Computed values

We ran PBEsol+DMFT on tetragonal NiTa (No. 129) and found that its maximum dynamically screened moment of a d shell in the paramagnetic state is 0.000 μ_B, its max. d-shell μ_inst is 1.041 μ_B and its ratio of the quasiparticle effective mass to the band mass is 1.106.
When tetragonal Mo4Al (No. 87) is calculated with PBEsol+DMFT, the maximum dynamically screened moment of a d shell in the paramagnetic state is 0.065 μ_B, the max. d-shell μ_inst is 1.746 μ_B and the ratio of the quasiparticle effective mass to the band mass is 1.101.
When Fe2CoB2 (P2/m) is calculated with PBEsol+DMFT, the maximum dynamically screened moment of a d shell in the paramagnetic state is 1.124 μ_B, the max. d-shell μ_inst is 2.005 μ_B and the ratio of the quasiparticle effective mass to the band mass is 3.204.
When LiTiPtIn (F-43m) is calculated with PBEsol+DMFT, the maximum dynamically screened moment of a d shell in the paramagnetic state is 0.000 μ_B and the max. d-shell μ_inst is 1.643 μ_B.
We ran PBEsol+DMFT on SrTiSb (I4/mmm) (-0.5% biaxial strain in the (110) plane) and found that its maximum dynamically screened moment of a d shell in the paramagnetic state is 0.908 μ_B, its max. d-shell μ_inst is 1.865 μ_B and its ratio of the quasiparticle effective mass to the band mass is 1.874.
We ran PBEsol+DMFT on trigonal CoFe2 (No. 164) (+1.5% biaxial strain in the (0001) plane) and found that its maximum dynamically screened moment of a d shell in the paramagnetic state is 2.323 μ_B and its max. d-shell μ_inst is 2.627 μ_B.
We ran PBEsol+DMFT on monoclinic ordered Mg2Ta0.5Nb0.5N3 (No. 8) (+0.8% biaxial strain in the (100) plane) and found that its maximum dynamically screened moment of a d shell in the paramagnetic state is 0.000 μ_B and its max. d-shell μ_inst is 1.548 μ_B.
We ran PBEsol+DMFT on BaLaCuS4 (I4mm) and found that its maximum dynamically screened moment of a d shell in the paramagnetic state is 0.006 μ_B, its max. d-shell μ_inst is 0.339 μ_B and its ratio of the quasiparticle effective mass to the band mass is 1.001.
When CaFe2Si2 (I4/mmm) (+1% uniaxial strain along [100]) is calculated with PBEsol+DMFT, the maximum dynamically screened moment of a d shell in the paramagnetic state is 1.168 μ_B, the max. d-shell μ_inst is 2.021 μ_B and the ratio of the quasiparticle effective mass to the band mass is 2.571.
We ran PBEsol+DMFT on trigonal W2ReV3P6 (No. 162) and found that its maximum dynamically screened moment of a d shell in the paramagnetic state is 0.168 μ_B, its max. d-shell μ_inst is 1.841 μ_B and its ratio of the quasiparticle effective mass to the band mass is 1.169.
When delta′-dititanium nitride is calculated with PBEsol+DMFT, the maximum dynamically screened moment of a d shell in the paramagnetic state is 0.101 μ_B, the max. d-shell μ_inst is 1.557 μ_B and the ratio of the quasiparticle effective mass to the band mass is 1.203.
When NbSnS4 (P2/m) is calculated with PBEsol+DMFT, the maximum dynamically screened moment of a d shell in the paramagnetic state is 0.226 μ_B, the max. d-shell μ_inst is 1.671 μ_B and the ratio of the quasiparticle effective mass to the band mass is 1.142.